Simulation summary

rev-vdW-DF2 predicts that SrAuP (#71) (remark: doubtful) has an average DOS within approximately ±0.4 eV of the Fermi level of 0.127 states/eV per atom. HSE predicts that scheelite-type cesium pertechnetate (001) (#88) (3.5 Å film) (remark: doubtful) has a calculated minimum direct band gap of 5.541 eV. GGA-PBEsol gives ordered Sn₀.₇₅Si₀.₂₅O₂ (#143) a volume of 21 Å^3/atom. r²SCAN gives Cl substituting for O (next to 1 Mo) in MoO3 (Pnna) (1 in 24) an a of 5.656 Å, a cell parameter along the b axis of 7.227 Å, a unit cell dimension c of 5.489 Å, a ⟨d_NN⟩ at the dopant site of 2.387 Å and a volumetric strain based on volume per atom of 2.142 %. HSE predicts that As substituting for S (next to 3 Re) in TaRe3S4Te4 (R3m) (1 in 16) has an energy of substitution of 1.1 eV. vdW-DF3-opt1 predicts that Pd5Al3 (P63/mcm) (remark: doubtful: the average over energy may be far from the value at the Fermi level itself, and can even change the other way) has an average DOS within approximately ±0.4 eV of the Fermi level of 0.332 states/eV per atom. LDA predicts that a substitutional tungsten impurity at the lead site (WPb) in rock-salt lead(II) sulfide (1 in 16) (remark: doubtful: the moment doesn't fit the electron count, so bands are partly filled on this k-mesh) has a net spin magnetic moment per cell of 2.486 μB and a largest atomic spin magnetic moment of 1.585 μB. r2SCAN+SOC predicts that a substitutional lanthanum impurity at the barium site (LaBa) (next to 4 Ag and 3 Cu) in Ba₂AgCu (#26) (1 in 16) (remark: doubtful: it includes the strain energy of another functional's geometry) has an energy of substitution of 0.2 eV. HSE gives a substitutional niobium impurity at the zinc site (NbZn) in ZnSiO₃ (zinc metasilicate) (#72) (25% Nb) a calculated largest energy gap near the Fermi level of 3.806 eV, a calculated energy separation between the highest filled and lowest empty states of 0.702 eV, a net spin magnetic moment per cell of 3 μB and a largest atomic spin magnetic moment of 2.025 μB. GGA-PBEsol predicts that the (100) surface of ThCo2P2 (P4/nmm) (8.0 Å film) has a total magnetic moment per atom of 0.0 Bohr magnetons per atom. optPBE-vdW predicts that Li2RuSnO6 (Pnn2) has an average DOS within approximately ±0.4 eV of the Fermi level of 0.346 states/eV per atom, a spin polarization ratio near the Fermi energy of 48.48 % and a largest atomic spin magnetic moment of 1.238 μB. WC predicts that a neutral vacant arsenic site (VAs) (site 3 of 3) in Ga₆AlAs₇ (#146) (42-atom cell, from the pure elements) (remark: doubtful: it includes the strain energy of another functional's geometry) has a formation energy of 3.2 eV. GGA-PBEsol predicts that a neutral vacant aluminum site (VAl) (site 3 of 3) in La₂Pt₃Al₄Sn (#115) (30-atom cell, from the pure elements) has a formation energy of 1.1 eV. GGA-PBEsol gives In₅NP₂As₂ (010) (#8) (4.1 Å film) a CBM depth below vacuum of 3.7 eV. r²SCAN predicts that a sheet of InSiTe₃ has a CBM depth below vacuum of 4.4 eV. optB88-vdW gives a substitutional zinc impurity at the indium site (ZnIn) in Ba₅Pt₂In (#69) (1 in 4) an average DOS within approximately ±0.4 eV of the Fermi level of 0.754 states/eV per atom. GGA-PBEsol gives a neutral vacant gallium site (VGa) in rock-salt gallium phosphide (32-atom cell) an average DOS within approximately ±0.4 eV of the Fermi level of 0.458 states/eV per atom. MACE-MPA-0 (machine-learned potential) predicts that ordered In₀.₂Al₀.₈P₀.₈As₀.₂ (#44) has an enthalpy of formation of -0.5 eV per atom. r²SCAN gives a substitutional zinc impurity (ZnTi) in alpha-titanium (1 in 36) an energy of substitution of -0.3 eV. SevenNet-l3i5+D3(BJ) (machine-learned potential) predicts that Ba₂Sr₄TiO₈ (#139) has an enthalpy of formation of -2.8 eV per atom. optB88-vdW predicts that a substitutional molybdenum impurity at the iron site (MoFe) (next to 4 Fe, 3 Ni and 5 Pt) in Fe₅Pt₄Ni₄ (#2) (1 in 10) (remark: doubtful) has an average DOS within approximately ±0.4 eV of the Fermi level of 1.079 states/eV per atom, a spin polarization ratio near the Fermi energy of -38.61 %, a net spin magnetic moment per cell of 29.49 μB and a largest atomic spin magnetic moment of 2.765 μB. HSE gives a substitutional cobalt impurity at the indium site (CoIn) in zinc-blende indium phosphide (#216) (1 in 16) a calculated energy separation between the highest filled and lowest empty states of 0.000 eV and a largest atomic spin magnetic moment of 2.290 μB. HSE gives Co2MgSi (Immm) an average DOS within approximately ±0.4 eV of the Fermi level of 0.271 states/eV per atom, a Hill-averaged shear modulus G_H of 132.9 GPa, a Hill-averaged Young's modulus of 323.8 GPa, a C11 of 365.2 GPa, a C12 of 104.5 GPa and a C44 of 134.6 GPa. GGA-PBEsol gives Zn₅CdSnO₈ (#71) (remark: doubtful: the cell and its end members may not have kept one structure) an energy relative to the composition-weighted average of Cd₆SnO₈ and Zn₆SnO₈ in their Fm-3m forms of 24.93 meV per atom.